Computed values

compound & symmetry & system & theory & remark & result \\
\hline
YAu$_3$Ga & Pnma & - & DFT (r2SCAN) & - & density 12.78 g/cm³; energy above competing phases 21 meV/atom; cohesive energy 4.06 eV/atom; states at Fermi level 0.38 per eV per atom \\
Nd3BiO6 & Ia-3 & - & DFT (r2SCAN) & with spin-orbit coupling & energy above competing phases 52 meV/atom \\
Y$_2$Te$_5$O$_{13}$ & P-1 & - & DFT (r2SCAN) & - & volume 15.6 Å³/atom \\
Cu$_2$SnSe$_2$S & Cmc2$_1$ & - & HSE06+D3 & - & calculated band gap 0.70 eV \\
Y2Be2SiO7 & P-421m & (111) surface & DFT (LDA) & may be polar & surface energy 1.75 J/m2 \\
V$_5$SiC$_2$ & I4/mcm & - & DFT (LDA) & - & bulk modulus 273 GPa \\
Bi$_2$OSe$_2$ & P4/nmm & gallium dopant on a bismuth site & the study of a defect (r²SCAN+rVV10, against HSE06's band edges) & - & defect's formation energy in mid-gap, under the growth that favours it 1.81 eV \\
SrAl2O4 & P63 & interstitial S & DFT (r2SCAN) & - & binding energy of one added S atom -2.16 eV; volume that one added S atom takes up 3.3 Å³; change of the cell's net moment with one S atom added 0.00 μB \\